Simulation summary

Task: estimate the HSE06-D3(BJ)//r2SCAN+rVV10 result for the ligand transfer F* + AlCl(CH3)2 → Cl* + AlF(CH3)2, which hands Cl to a top Zr atom (originally bonded to 6 F) on β-ZrF₄ (100) surface (1.54 nm² cell) (remark: not checked against measurements).
Answer: energy of the most stable bound configuration located relative to reactants at infinite separation -1.84 eV and reaction energy from the most stable bound state found to the separated products 1.87 eV

Task: estimate the rev-vdW-DF2//r2SCAN+rVV10 result for the ligand transfer F* + SiBr4 → Br* + SiFBr3, which hands Br to a top Ga atom (originally bonded to 3 F and 2 O) on fluorinated β-Ga2O3(010), with 11.6 F per nm² (1.37 nm² cell) (remark: not checked against measurements; the surface is metastable, as it has a lower form).
Answer: energy of the most stable bound configuration located relative to reactants at infinite separation -1.62 eV and reaction energy from the most stable bound state found to the separated products 0.55 eV

Task: estimate the ωB97M-V//r2SCAN+rVV10 result for the ligand transfer F* + Al(CH3)3 → CH3* + AlF(CH3)2, which hands CH3 to a top Hf atom (originally bonded to 6 F) on amorphous HfOF₂ (1.39 nm² cell) (remark: not checked against measurements; one site of one small amorphous model).
Answer: energy of the most stable bound configuration located relative to reactants at infinite separation -2.19 eV and reaction energy from the most stable bound state found to the separated products 2.38 eV

Task: estimate the RPBE//r2SCAN+rVV10 result for the ligand transfer F* + Hhfac → hfac* + HF, which hands hfac to a top Al atom (originally bonded to 6 F) on α-AlF₃(011̄2), six-coordinated site (1.92 nm² cell) (remark: not checked against measurements).
Answer: energy of the most stable bound configuration located relative to reactants at infinite separation -0.76 eV and reaction energy from the most stable bound state found to the separated products 0.92 eV

Q: What does r2SCAN+rVV10 give for the ligand transfer F* + SiCl3(CH3) → Cl* + SiFCl2(CH3), which hands Cl to a top Al atom (originally bonded to 2 O and 2 F) on amorphous Al2O3 with 7.2 F per nm² (1.11 nm² cell) (remark: not checked against measurements; one patch of a glass that a learned potential made; the surface is metastable, as it has a lower form)?
A: The energy of the most stable bound configuration located relative to reactants at infinite separation is -1.17 eV and the reaction energy from the most stable bound state found to the separated products is 0.89 eV.

Q: What does r2SCAN+rVV10 give for the ligand transfer F* + GeCl4 → Cl* + GeFCl3, which hands Cl to a top In atom (originally bonded to 6 F) on (011̄2) InF₃ surface (1.17 nm² cell) (remark: not checked against measurements)?
A: The energy of the most stable bound configuration located relative to reactants at infinite separation is -1.00 eV and the reaction energy from the most stable bound state found to the separated products is 0.76 eV.

Q: What does ωB97M-V//r2SCAN+rVV10 give for the ligand transfer F* + AlCl2(CH3) → Cl* + AlFCl(CH3), which hands Cl to a top Mg atom (originally bonded to 5 F) on (110) MgF₂ surface (1.58 nm² cell) (remark: not checked against measurements)?
A: The energy of the most stable bound configuration located relative to reactants at infinite separation is -2.43 eV.

Task: estimate the RPBE//r2SCAN+rVV10 result for the ligand transfer F* + Ga(NMe2)3 → NMe2* + GaF(NMe2)2, which hands NMe2 to a top Zn atom (originally bonded to 4 F and 1 O) on fluorinated wz-ZnO(101̄0), 11.9 F nm⁻² (1.34 nm² cell) (remark: not checked against measurements; its electronic state is in doubt; the surface is metastable, as it has a lower form).
Answer: energy of the most stable bound configuration located relative to reactants at infinite separation -0.61 eV and reaction energy from the most stable bound state found to the separated products 0.18 eV

Q: What does r2SCAN+rVV10 give for the ligand transfer F* + Ga(CH3)3 → CH3* + GaF(CH3)2, which hands CH3 to a top Zr atom (originally bonded to 5 F and 3 O) on fluorine-terminated m-ZrO₂(1̄11) with a F surface density of 18.0 nm⁻² (1.33 nm² cell) (remark: not checked against measurements; the starting site has a lower form; the surface is metastable, as it has a lower form)?
A: The energy of the most stable bound configuration located relative to reactants at infinite separation is -1.04 eV and the reaction energy from the most stable bound state found to the separated products is 2.01 eV.